First-principles data

hafnium dioxide [Pca2₁], (Al_Hf–Hᵢ) defect complex, charge state 0, C1 symmetry | RPBE at r2SCAN's lattice | H-O bond distance at the defect site: 0.989 Å | H···A distance (A = nearest acceptor faced by the defect H, here O): 1.769 Å
alpha-quartz germanium oxide, (Al_Ge–Hᵢ) defect complex, charge state 0, C1 symmetry | PBEsol at r2SCAN's lattice | H-O bond distance at the defect site: 1.004 Å | H···A distance (A = nearest acceptor faced by the defect H, here O): 1.957 Å | ⟨d(Al–O)⟩ over 3 O neighbors of the defect Al: 1.729 Å
wurtzite beryllia [P6₃mc], (Li_Be–Hᵢ) defect complex, charge state 0, Cs symmetry | r²SCAN | H-O bond distance at the defect site: 0.964 Å | H···A distance (A = nearest acceptor faced by the defect H, here O): 2.006 Å | Li-H bond distance at the defect site: 1.677 Å | net spin magnetic moment: 0 Bohr magnetons
tetragonal stannous oxide, (Hᵢ–Hᵢ) defect complex, charge state +2, C1 symmetry | HSE06 at r2SCAN's lattice (remark: the structure may be metastable in r2SCAN) | shortest H–O bond length at the defect: 0.977 Å | 2nd smallest bond length r(H–O) at the defect centre: 0.981 Å